Ra2CdReO6 (radium cadmium rhenium oxide) in Fm-3m | r2SCAN shifted to the HSE06 gap | ideal solar cell efficiency for a 0.5 μm thick absorber with direct absorption only 19.0 %